Computed values

scalar-relativistic PBE0 predicts that an isolated pair of neutral He and Ir atoms (lowest electronic state found, relative to the separate atoms) (remark: not checked against measurements; lacks spin-orbit coupling, which matters here) has an interaction energy (1.2 Å apart) of 5.363 eV, an interaction energy (1.3 Å apart) of 3.088 eV, an interaction energy (1.4 Å apart) of 1.872 eV, an interaction energy (1.5 Å apart) of 1.276 eV, an interaction energy (1.6 Å apart) of 1.023 eV and an interaction energy (1.8 Å apart) of 0.590 eV.

scalar-relativistic CCSD(T) gives the phosphorus–hafnium neutral-atom pair in isolation (lowest-energy state found, with respect to the isolated atoms) (remark: not checked against measurements) an interaction energy (0.45 Å apart) of 2113.0 eV, an interaction energy (0.5 Å apart) of 1522.2 eV, an interaction energy (0.6 Å apart) of 827.9 eV, an interaction energy (0.7 Å apart) of 486.7 eV and an interaction energy (0.8 Å apart) of 302.6 eV.

scalar-relativistic ωB97M-V predicts that an isolated pair of neutral Al and Sn atoms (lowest electronic state found, relative to the separate atoms) (remark: not checked against measurements) has an interaction energy (1.2 Å apart) of 46.64 eV, an interaction energy (1.3 Å apart) of 31.56 eV, an interaction energy (1.4 Å apart) of 21.52 eV, an interaction energy (1.5 Å apart) of 14.58 eV, an interaction energy (1.6 Å apart) of 9.686 eV and an interaction energy (1.8 Å apart) of 3.693 eV.

scalar-relativistic MP2 predicts that the hydrogen–boron neutral-atom pair in isolation (lowest-energy state found, with respect to the isolated atoms) (remark: not checked against measurements) has an interaction energy (0.6 Å apart) of 11.14 eV, an interaction energy (0.7 Å apart) of 4.481 eV, an interaction energy (0.8 Å apart) of 0.626 eV, an interaction energy (0.9 Å apart) of -1.563 eV and an interaction energy (1 Å apart) of -2.744 eV.

scalar-relativistic MP2 predicts that the beryllium–aluminum neutral-atom pair in isolation (lowest-energy state found, with respect to the isolated atoms) (remark: not checked against measurements) has an interaction energy (0.05 Å apart) of 10732.7 eV, an interaction energy (0.07 Å apart) of 6875.4 eV, an interaction energy (0.1 Å apart) of 4114.2 eV, an interaction energy (0.125 Å apart) of 2896.3 eV, an interaction energy (0.15 Å apart) of 2134.2 eV and an interaction energy (0.2 Å apart) of 1283.3 eV.

scalar-relativistic r²SCAN predicts that the arsenic–rhenium neutral-atom pair in isolation (lowest-energy state found, with respect to the isolated atoms) (remark: not checked against measurements) has an interaction energy (0.35 Å apart) of 8506.7 eV, an interaction energy (0.4 Å apart) of 5791.5 eV, an interaction energy (0.45 Å apart) of 4078.4 eV, an interaction energy (0.5 Å apart) of 2929.3 eV, an interaction energy (0.6 Å apart) of 1532.3 eV and an interaction energy (0.7 Å apart) of 844.2 eV.

scalar-relativistic CCSD(T) predicts that an isolated pair of neutral Na and Kr atoms (lowest electronic state found, relative to the separate atoms) (remark: not checked against measurements) has an interaction energy (1.8 Å apart) of 4.940 eV, an interaction energy (2 Å apart) of 2.426 eV, an interaction energy (2.2 Å apart) of 1.219 eV, an interaction energy (2.4 Å apart) of 0.642 eV, an interaction energy (2.6 Å apart) of 0.362 eV and an interaction energy (2.8 Å apart) of 0.221 eV.

scalar-relativistic PBE0 gives an isolated pair of neutral Mo and Cs atoms (lowest electronic state found, relative to the separate atoms) (remark: not checked against measurements) an interaction energy (1.4 Å apart) of 56.41 eV, an interaction energy (1.5 Å apart) of 37.99 eV, an interaction energy (1.6 Å apart) of 25.56 eV, an interaction energy (1.8 Å apart) of 11.46 eV, an interaction energy (2 Å apart) of 5.247 eV and an interaction energy (2.2 Å apart) of 2.530 eV.

scalar-relativistic CCSD(T) gives an isolated pair of neutral I and Lu atoms (lowest electronic state found, relative to the separate atoms) (remark: not checked against measurements) an interaction energy (2 Å apart) of 2.896 eV, an interaction energy (2.2 Å apart) of -1.387 eV and an interaction energy (2.4 Å apart) of -3.411 eV.

scalar-relativistic MP2 gives an isolated pair of neutral Ni and Ag atoms (lowest electronic state found, relative to the separate atoms) (remark: not checked against measurements; less sure, as one determinant describes the pair poorly) an interaction energy (1.3 Å apart) of 35.02 eV.

scalar-relativistic MP2 gives an isolated pair of neutral Cr and Pd atoms (lowest electronic state found, relative to the separate atoms) (remark: not checked against measurements; less sure, as one determinant describes the pair poorly) an interaction energy (1.5 Å apart) of 9.156 eV, an interaction energy (1.6 Å apart) of 5.654 eV and an interaction energy (1.8 Å apart) of 1.355 eV.

scalar-relativistic PBE0 predicts that the sulfur–silver neutral-atom pair in isolation (lowest-energy state found, with respect to the isolated atoms) (remark: not checked against measurements) has an interaction energy (0.6 Å apart) of 793.0 eV, an interaction energy (0.7 Å apart) of 482.9 eV, an interaction energy (0.8 Å apart) of 289.9 eV, an interaction energy (0.9 Å apart) of 173.6 eV, an interaction energy (1 Å apart) of 106.2 eV and an interaction energy (1.1 Å apart) of 66.34 eV.

scalar-relativistic CCSD(T) predicts that the cobalt–antimony neutral-atom pair in isolation (lowest-energy state found, with respect to the isolated atoms) (remark: not checked against measurements) has an interaction energy (1.4 Å apart) of 25.83 eV, an interaction energy (1.5 Å apart) of 15.87 eV, an interaction energy (1.6 Å apart) of 9.461 eV, an interaction energy (1.8 Å apart) of 2.774 eV and an interaction energy (2.2 Å apart) of -0.947 eV.

scalar-relativistic ωB97M-V gives the calcium–germanium neutral-atom pair in isolation (lowest-energy state found, with respect to the isolated atoms) (remark: not checked against measurements) an interaction energy (1.8 Å apart) of 4.586 eV, an interaction energy (2 Å apart) of 2.235 eV, an interaction energy (2.2 Å apart) of 0.551 eV and an interaction energy (2.4 Å apart) of -0.540 eV.

scalar-relativistic Hartree-Fock gives the arsenic–molybdenum neutral-atom pair in isolation (lowest-energy state found, with respect to the isolated atoms) (remark: not checked against measurements) an interaction energy (2.2 Å apart) of 0.447 eV.

scalar-relativistic CCSD(T) gives the sodium–sulfur neutral-atom pair in isolation (lowest-energy state found, with respect to the isolated atoms) (remark: not checked against measurements) an interaction energy (0.125 Å apart) of 9077.7 eV, an interaction energy (0.15 Å apart) of 6692.9 eV, an interaction energy (0.2 Å apart) of 3941.7 eV, an interaction energy (0.25 Å apart) of 2478.9 eV, an interaction energy (0.3 Å apart) of 1649.0 eV and an interaction energy (0.35 Å apart) of 1156.3 eV.

scalar-relativistic CCSD(T) gives an isolated pair of neutral Y and Pb atoms (lowest electronic state found, relative to the separate atoms) (remark: not checked against measurements; lacks spin-orbit coupling, which matters here) an interaction energy (1.1 Å apart) of 189.9 eV, an interaction energy (1.2 Å apart) of 127.7 eV, an interaction energy (1.3 Å apart) of 87.25 eV, an interaction energy (1.4 Å apart) of 60.13 eV, an interaction energy (1.5 Å apart) of 41.25 eV and an interaction energy (1.6 Å apart) of 28.16 eV.

scalar-relativistic ωB97M-V predicts that the chlorine–antimony neutral-atom pair in isolation (lowest-energy state found, with respect to the isolated atoms) (remark: not checked against measurements) has an interaction energy (1.2 Å apart) of 66.87 eV, an interaction energy (1.3 Å apart) of 44.40 eV, an interaction energy (1.4 Å apart) of 28.58 eV, an interaction energy (1.5 Å apart) of 17.58 eV, an interaction energy (1.6 Å apart) of 10.06 eV and an interaction energy (1.8 Å apart) of 1.664 eV.

scalar-relativistic ωB97M-V gives the hydrogen–cadmium neutral-atom pair in isolation (lowest-energy state found, with respect to the isolated atoms) (remark: not checked against measurements) an interaction energy (0.05 Å apart) of 9011.5 eV, an interaction energy (0.07 Å apart) of 5628.6 eV, an interaction energy (0.1 Å apart) of 3274.3 eV, an interaction energy (0.125 Å apart) of 2262.1 eV, an interaction energy (0.15 Å apart) of 1643.7 eV and an interaction energy (0.2 Å apart) of 971.8 eV.

scalar-relativistic Hartree-Fock predicts that the hydrogen–rhenium neutral-atom pair in isolation (lowest-energy state found, with respect to the isolated atoms) (remark: not checked against measurements) has an interaction energy (0.07 Å apart) of 8175.8 eV, an interaction energy (0.1 Å apart) of 4657.9 eV, an interaction energy (0.125 Å apart) of 3190.8 eV, an interaction energy (0.15 Å apart) of 2286.6 eV, an interaction energy (0.2 Å apart) of 1272.1 eV and an interaction energy (0.25 Å apart) of 772.1 eV.

scalar-relativistic Hartree-Fock gives an isolated pair of neutral Ni and Pb atoms (lowest electronic state found, relative to the separate atoms) (remark: not checked against measurements; lacks spin-orbit coupling, which matters here) an interaction energy (1 Å apart) of 197.8 eV, an interaction energy (1.1 Å apart) of 128.3 eV, an interaction energy (1.2 Å apart) of 82.52 eV, an interaction energy (1.3 Å apart) of 53.79 eV, an interaction energy (1.4 Å apart) of 35.60 eV and an interaction energy (1.5 Å apart) of 23.76 eV.

scalar-relativistic MP2 gives the boron–fluorine neutral-atom pair in isolation (lowest-energy state found, with respect to the isolated atoms) (remark: not checked against measurements) an interaction energy (0.25 Å apart) of 702.7 eV, an interaction energy (0.3 Å apart) of 480.4 eV, an interaction energy (0.35 Å apart) of 348.6 eV, an interaction energy (0.4 Å apart) of 261.1 eV, an interaction energy (0.45 Å apart) of 193.0 eV and an interaction energy (0.5 Å apart) of 139.5 eV.

scalar-relativistic ωB97M-V gives the iron–hafnium neutral-atom pair in isolation (lowest-energy state found, with respect to the isolated atoms) (remark: not checked against measurements) an interaction energy (0.3 Å apart) of 10259.0 eV, an interaction energy (0.35 Å apart) of 6802.7 eV, an interaction energy (0.4 Å apart) of 4592.7 eV, an interaction energy (0.45 Å apart) of 3181.5 eV, an interaction energy (0.5 Å apart) of 2266.1 eV and an interaction energy (0.6 Å apart) of 1215.0 eV.

scalar-relativistic MP2 predicts that the copper–xenon neutral-atom pair in isolation (lowest-energy state found, with respect to the isolated atoms) (remark: not checked against measurements) has an interaction energy (0.3 Å apart) of 9475.3 eV, an interaction energy (0.5 Å apart) of 2267.8 eV, an interaction energy (0.9 Å apart) of 269.7 eV, an interaction energy (1 Å apart) of 165.2 eV, an interaction energy (1.1 Å apart) of 103.4 eV and an interaction energy (1.2 Å apart) of 65.98 eV.